{"compound": "silicon (100) surface in the 2×1 reconstruction with one hydrogen atom at each end of every dimer", "system": "etch step H2O2(g) → H2O (near the surface, with no covalent bond to it) + O (on the site's neighbour Si and a further Si), with the surface's Si-Si and P-Si parted (the first reaction of H2O2 near the Si-Si back bond of (*Si)2(*SiH)SiH; doped with P; P in place of a subsurface Si, two bonds from the site), 1.18 nm² surface cell", "method": "r2SCAN+rVV10", "remark": "not checked against measurements; a state is metallic, and so sensitive to the k-mesh; for very heavy doping, and the dopant's effect is uncertain by about 0.1 eV", "reaction energy ΔEr (product relative to isolated reactants) [eV]": -3.93}
{"compound": "Co(acac)2 adsorbed on Co/Si-terminated CoSi(100) precovered with 6.4 Cl per nm²", "system": "1.56 nm² cell, acac: acetylacetonate", "method": "rev-vdW-DF2", "remark": "this method missed its lab check on clean surfaces", "adsorption energy ΔE_ads (exothermic negative) [eV]": -1.33}